Simulation summary

SiO2 in P6322, (21-30) facet, outermost layer O, subsurface Si2O, O and O, from the bulk band edges; HSE06; ionization potential 10.68 eV [expt.: SiO2 (amorphous): ionisation energy 9.4 eV]
Ga5As3Se3 in Pmm2, electron trapped by its own lattice distortion; r2SCAN+rVV10 (remark: no self-trapped carrier was found); trapping energy 0.00 eV